Calculated properties

[r²SCAN shifted to the HSE06 gap+SOC] PbCdIn2Cl6 [P4mm]: n(0) = 2.01, clamped-ion dielectric permittivity ε(∞) = 4.03, refractive index at a wavelength of 589 nm = 2.10, long-wavelength birefringence = 0.026, birefringence at a wavelength of 589 nm = 0.052, Abbe's number = 14
[DFT (r2SCAN)] SiO2 [P6522]: ΔEf = -3.0 eV/atom [expt.: SiO2 (α-quartz): formation enthalpy -910.7 kJ/mol (298 K, assessed for consistency with phase equilibria)]
[r²SCAN+rVV10] CsCu2NbTe4 [Pna2_1]: ΔE(VB1–VB2) = 0.00 eV
[DFT (r2SCAN)] Rh4AuAl5 [P4/mmm]: perceptual lightness L* = 77, CIELAB red-green coordinate a* = 3, color parameter b* = 9, CIELAB chroma = 10
[DFT (r2SCAN)] Ti4Nb2In2C [I4/mmm]: average QTAIM charge of Ti = 1.10 e, average QTAIM charge of Nb = 0.07 e, average QTAIM charge of In = -1.20 e, average QTAIM charge of C = -2.14 e
[hybrid DFT (HSE06)] VC10O6N3H8 [C2]: calculated smallest valence-to-conduction band separation at the same k-point = 4.13 eV, calculated E_gap with SO coupling = 4.08 eV
[DFT (r2SCAN)] Ru2ZrSi [Fm-3m]: me* = 0.71 m_0
[DFT (r2SCAN)] Ni3Cu2Zn4 [C2/m]: plasma frequency ωp = 5.93 eV, rms band velocity at the Fermi level = 6.35 ×10⁵ m/s, ρλ = 9.28 ×10⁻¹⁶ Ω m², smallest intraband plasma frequency = 5.05 eV, maximum plasma energy ħω_p = 6.68 eV, figure of merit ρλ along the optimal transport axis = 7.52 ×10⁻¹⁶ Ω m²
[DFT (r2SCAN)] Fe5GaAl2 [I4/mmm]: aluminum 3p occupation number per atom = 2.6, EF-referenced center of mass of the occupied Al 3p partial DOS = -4.08 eV
[DFT (r2SCAN)] MgNH [P6/m]: average volume of magnesium atoms by Bader partitioning = 5.5 Å3, average volume of nitrogen atoms by Bader partitioning = 22.1 Å3, average volume of hydrogen atoms by Bader partitioning = 4.9 Å3
[hybrid DFT (HSE06)] Cu2PtCl6 [R-3]: calculated smallest valence-to-conduction band separation at the same k-point = 2.09 eV, calculated E_gap with SO coupling = 1.95 eV, calculated Eg^dir (with SOC) = 2.12 eV
[DFT (r2SCAN)] MgAg6Zn6 [Immm]: principal component of the electric field gradient at the magnesium site = 0.74 ×10²¹ V/m², EFG asymmetry parameter η at the Mg site = 0.33, unsigned quadrupole coupling constant (QCC) of Mg = 3.57 MHz, highest-frequency Mg NQR line = 1.05 MHz
[hybrid DFT (HSE06)] TlMnUS3 [Cmcm]: calculated band gap = 0.1 eV
[DFT (r2SCAN)] Pr2Zn5Pb [Cmcm]: praseodymium 5d occupation number per atom = 2.7, EF-referenced center of mass of the occupied Pr 5d partial DOS = -1.92 eV, zinc 3d occupation number per atom = 10, EF-referenced center of mass of the occupied Zn 3d partial DOS = -7.34 eV, lead 6s occupation number per atom = 1.6, EF-referenced center of mass of the occupied Pb 6s partial DOS = -8.96 eV
[DFT (r2SCAN)] ScIrCuSi2 [I-4m2]: Sc-3d N(EF) per eV per Sc atom = 0.94, Ir-5d N(EF) per eV per Ir atom = 0.74, Cu-3d N(EF) per eV per Cu atom = 0.22, Si-3p N(EF) per eV per Si atom = 0.34
[DFT (r2SCAN)] TaMnRuSn [F-43m]: nearest-neighbour Mn–Sn distance = 2.70 Å, nearest-neighbour Ta–Mn distance = 2.70 Å, nearest-neighbour Ta–Ru distance = 2.70 Å
[r²SCAN+U] TiTaV2O6 [P1]: K/μ = 2.44, longitudinal elastic wave velocity (vl) = 6.65 km/s, speed of sound (transverse waves) = 3.43 km/s, average sound velocity = 3.84 km/s, Debye temp. = 513 K, κph,min = 1.5 W m-1 K-1
[DFT (r2SCAN)] YPt2Sn2 [P4/nmm], 119Sn Mössbauer spectrum: average Mössbauer isomer shift (IS) referenced to CaSnO3 or SnO2 = 1.48 mm/s
[r²SCAN+rVV10] MgCd2Te3 [Cc]: average volume of magnesium atoms by Bader partitioning = 7.6 Å3, average volume of cadmium atoms by Bader partitioning = 24.5 Å3, average volume of tellurium atoms by Bader partitioning = 49.5 Å3
[r²SCAN+rVV10] Rb2La2PaSe6 [C2/m]: Pa-site μ_spin magnitude (incl. SOC) = 0.88 μB, total ms (with SOC) = 0.93 μB per formula unit
[r²SCAN+rVV10] ZrAt2Cl [Cmcm]: real relative permittivity (n² − k²) at 633 nm = 5.4, imaginary permittivity ε″ at 633 nm = 0.46
[DFT (r2SCAN)] Mg3TiPt4 [Pmma]: unscreened Drude plasma frequency ħω_p = 4.31 eV, minimum Drude plasma frequency over polarization directions = 3.55 eV, lowest volume plasmon energy Ep = 14.74 eV, localized surface plasmon resonance quality factor −ε1/ε2 at 633 nm = 0.03, fraction of incident sunlight absorbed by an opaque specimen = 37 %, visible light transmittance of a 10 nm film = 18 %
[DFT (r2SCAN)] Ti2RhSi2 [C2/m]: reflectance at 450 nm = 51 %, reflectance at 550 nm = 53 %, reflectance at 633 nm = 54 %, reflectance at 650 nm = 54 %
[DFT (r2SCAN)] Ce2Tc2Ge2C [C2/m]: nearest-neighbour Tc–C distance = 1.92 Å, nearest-neighbour Tc–Ge distance = 2.50 Å, nearest-neighbour Ce–C distance = 2.73 Å